{"formula": "SnB2O3F2", "sg": "P31m", "xc": "LDA", "electron effective mass [m₀]": 1.08}
{"formula": "HfAg₂SO₆", "sg": "Fm3̄m, cubic", "case": "at 10 gigapascals", "xc": "PBEsol", "electron effective mass [m₀]": 0.33}
{"formula": "ScLiK₂Br₆", "sg": "P4/mcc, tetragonal", "xc": "r²SCAN", "remark": "doubtful", "electron effective mass [m₀]": 2.64}
{"formula": "C₁₀H₆As₄Se₄", "sg": "Fmmm, orthorhombic", "xc": "HSE06+D3(BJ)", "electron effective mass [m₀]": 0.39}
{"formula": "BiLuO₄", "sg": "P2/c, monoclinic", "xc": "PBEsol", "electron effective mass [m₀]": 0.22}
{"formula": "GaLi₃N₂", "sg": "Ia3̄, cubic", "case": "-1% biaxial strain parallel to (110)", "xc": "PBEsol", "electron effective mass [m₀]": 0.35}
{"formula": "Ba2SrZr2TiO9", "sg": "P-3m1", "case": "on the lattice of Ba2SrZr2PbO9", "xc": "r²SCAN", "electron effective mass [m₀]": 0.76}
{"formula": "PbZrSn₂O₆", "sg": "P4mm, tetragonal", "case": "at 2.5 gigapascals", "xc": "r²SCAN", "electron effective mass [m₀]": 0.35}
{"formula": "SrIn2SnO6", "sg": "R-3", "case": "+1% biaxial strain in the (0001) plane, other dimensions held", "xc": "HSE06", "electron effective mass [m₀]": 0.34}
{"formula": "BaCu2TiS4", "sg": "I222", "case": "at 1.5 GPa", "xc": "PBEsol", "electron effective mass [m₀]": 0.51}
{"formula": "Ag3POS3", "sg": "Cm", "xc": "mBEEF", "electron effective mass [m₀]": 0.30}
{"formula": "Ta₂MgS₄", "sg": "Pnnm, orthorhombic", "xc": "PBEsol", "remark": "doubtful", "electron effective mass [m₀]": 0.49}
{"formula": "Zr₃Si₂GeN₈", "sg": "Cm, monoclinic", "case": "at 10 gigapascals", "xc": "r²SCAN", "electron effective mass [m₀]": 0.30}
{"formula": "Sn₂GeS₆", "sg": "R3̄, rhombohedral", "case": "at 3 gigapascals", "xc": "r2SCAN+rVV10", "electron effective mass [m₀]": 0.36}
{"formula": "VBa₂O₃H", "sg": "Immm, orthorhombic", "xc": "PBEsol", "remark": "doubtful: it relaxed to a cell whose proportions differ from the given one's by over 8%", "electron effective mass [m₀]": 2.17}
{"formula": "CdPbF₄", "sg": "P4/mmm, tetragonal", "xc": "LAK", "electron effective mass [m₀]": 0.48}
{"formula": "IrLi₂KH₆", "sg": "P3̄m1, trigonal", "xc": "r²SCAN", "electron effective mass [m₀]": 0.57}
{"formula": "NbAlPb₂O₆", "sg": "Fm3̄m, cubic", "case": "fixed Ba₂AlNbO₆ cell", "xc": "vdW-DF2", "remark": "doubtful", "electron effective mass [m₀]": 0.71}
{"formula": "As₄Se₂S₃", "sg": "C2/c, monoclinic", "case": "ε_[100] = -2.4%, uniaxial", "xc": "rev-vdW-DF2", "electron effective mass [m₀]": 0.55}
{"formula": "Ga₂InSe₃", "sg": "C2/m, monoclinic", "xc": "rev-vdW-DF2", "electron effective mass [m₀]": 0.18}
{"formula": "Cd3Zn2Se3Te2", "sg": "Cm", "xc": "vdW-DF-cx", "electron effective mass [m₀]": 0.07}
{"formula": "Ac₂ZnO₄", "sg": "I4/mmm, tetragonal", "xc": "PBEsol", "electron effective mass [m₀]": 0.48}
{"formula": "HfSiC₂", "sg": "P6₃mc, hexagonal", "xc": "LDA", "electron effective mass [m₀]": 0.30}
{"formula": "Bi₂Au₃KRb₂", "sg": "R3̄m, rhombohedral", "case": "applied [0001]–[112̄0] shear of +1.5%", "xc": "PBEsol", "electron effective mass [m₀]": 0.24}